Simulation summary

compound; symmetry; system; theory; remark; E_form [eV]
tetragonal Mg6Sn2Sr; P4/mmm; neutral Mg monovacancy (V_Mg) (site 3 of 3), 36-atom host supercell, chemical potentials taken from the elemental phases; BEEF-vdW; doubtful: it includes the strain energy of another functional's geometry; 0.70
cubic InMnV6; Pm-3; neutral Mn monovacancy (v_Mn), 32-atom host supercell, chemical potentials taken from the elemental phases; PBEsol; -; 3.56
orthorhombic MoS8WZr2; Pmm2; neutral S monovacancy (V_S) (next to 2 Mo and 1 Zr), 24-atom host supercell, chemical potentials taken from the elemental phases; r2SCAN+D3(BJ); -; 2.48
tetragonal PdRh4Sb3Sr2; P-4m2; neutral Sb monovacancy (V_Sb) (4-fold site), 30-atom host supercell, chemical potentials taken from the elemental phases; r2SCAN; -; 2.88
monoclinic Hf2Ni2Si3; P2_1/m; neutral native Ni interstitial (Ni_i), 28-atom host supercell, chemical potentials taken from the elemental phases; vdW-DF2; doubtful: it includes the strain energy of another functional's geometry; 2.63
MgSc4ZnO8; R3m; neutral Sc vacancy (6-fold site), 28-atom cell, from the pure elements; r2SCAN; -; 13.52
tetragonal Ga5Hf2Mo; I4/mmm; neutral N in an interstitial position (N_i), 32-atom host supercell, chemical potentials taken from the elemental phases; r2SCAN+SOC; doubtful: it includes the strain energy of another functional's geometry; 0.24
orthorhombic AsGa2In2P3; Amm2; neutral P monovacancy (V_P) (site 2 of 2), 32-atom host supercell, chemical potentials taken from the elemental phases; r2SCAN; -; 2.69
monoclinic HfNb2S8Sn; P2/m; neutral S monovacancy (V_S) (next to 1 Nb and 2 Sn), 24-atom host supercell, chemical potentials taken from the elemental phases; r2SCAN+D3(BJ); -; 1.47
trigonal C2Ga2Mo3Ti; P3m1; neutral Ga monovacancy (V_Ga) (next to 6 Ga and 6 Mo), 32-atom host supercell, chemical potentials taken from the elemental phases; HSE06; doubtful: it includes the strain energy of another functional's geometry; 2.24
tetragonal BiIn2Pt9; P4/mmm; neutral Bi on the In site (Bi_In), 24-atom host supercell, chemical potentials taken from the elemental phases; PBEsol; -; 1.68
GaBNP; Pmc21; neutral N vacancy, 32-atom cell, from the pure elements; HSE06; doubtful: it includes the strain energy of another functional's geometry; 2.87
triclinic AgGa2La8; P-1; neutral native Ga interstitial (Ga_i), 33-atom host supercell, chemical potentials taken from the elemental phases; r2SCAN; doubtful: a label or description may not fit the structure that was computed; -0.80
cubic LiMgN; F-43m; neutral Li monovacancy (V_Li), 48-atom host supercell, chemical potentials taken from the elemental phases; r2SCAN; -; 2.16
orthorhombic AlAs3BGa; Imm2; neutral Ga monovacancy (V_Ga), 54-atom host supercell, chemical potentials taken from the elemental phases; PBEsol; doubtful; 1.99
Ge7Si5; Pm; neutral Si vacancy (site 4 of 5), 24-atom cell, Ge-rich; MS0; doubtful: it includes the strain energy of another functional's geometry; 2.91
Sc2Pt9Zn; P4/mmm; neutral Pt vacancy (site 2 of 4), 24-atom cell, from the pure elements; r2SCAN+SOC; -; 1.72
rhombohedral AlN7Sc4Y2; R-3m; neutral N monovacancy (V_N) (site 2 of 4), 42-atom host supercell, chemical potentials taken from the elemental phases; r2SCAN+SOC; -; 3.77
tetragonal B4H16LiY; P-42m; neutral native H interstitial (H_i), 44-atom host supercell, chemical potentials taken from the elemental phases; LDA; doubtful: it includes the strain energy of another functional's geometry; 2.14
rhombohedral Cu2Mg4Ni; R-3m; neutral native Cu interstitial (Cu_i), 28-atom host supercell, chemical potentials taken from the elemental phases; LDA; doubtful: it includes the strain energy of another functional's geometry; -0.15
SnTe; P-3m1; neutral Sn vacancy, 36-atom cell, Te-rich; r2SCAN; -; -0.80
Y2Pt4Al3Ge; P-4m2; neutral Pt vacancy (site 1 of 3), 30-atom cell, from the pure elements; rMS-RPBEl; doubtful: it includes the strain energy of another functional's geometry; 2.46
cubic AgAuCaIn; F-43m; neutral In monovacancy (V_In), 32-atom host supercell, chemical potentials taken from the elemental phases; r2SCAN; doubtful; 1.53
orthorhombic AlOTi3; Cmcm; neutral Ti monovacancy (V_Ti) (15-fold site), 30-atom host supercell, chemical potentials taken from the elemental phases; N12; doubtful: it includes the strain energy of another functional's geometry; 2.47
triclinic As5GaIn5N; P1; neutral Ga on the In site (Ga_In) (site 5 of 5), 24-atom host supercell, chemical potentials taken from the elemental phases; AM05; doubtful: it includes the strain energy of another functional's geometry; -0.41
BaCa2As2O8; R-3; neutral O vacancy (2-fold site), 26-atom cell, from the pure elements; optB88-vdW; doubtful: it includes the strain energy of another functional's geometry; 2.41
orthorhombic In3N8Sc5; Pmmm; neutral Sc monovacancy (V_Sc) (site 1 of 2), 32-atom host supercell, chemical potentials taken from the elemental phases; PBEsol; -; 9.12
InGa2Te4; I-4; neutral Te vacancy, 35-atom cell, from the pure elements; r2SCAN; doubtful: this method may have relaxed the cell to another structure than the given one; -0.06
hexagonal Ge3Ni5; P6_3/mcm; neutral native Ni interstitial (Ni_i), 32-atom simulation cell, Ni-rich chemical potentials; AM05; doubtful: it includes the strain energy of another functional's geometry; -0.29
Mg2CuAs2O8; P-1; neutral He interstitial, 26-atom cell, from the pure elements; SOGGA; doubtful: it includes the strain energy of another functional's geometry; 0.72
Ca2MgCu2; P-3m1; neutral Cu vacancy, 30-atom cell, from the pure elements; HSE06; doubtful: it includes the strain energy of another functional's geometry; 0.02
Ti2RuPt5; Pbam; neutral Ru-on-Pt antisite (site 3 of 3), 32-atom cell, from the pure elements; PBEsol; -; 0.68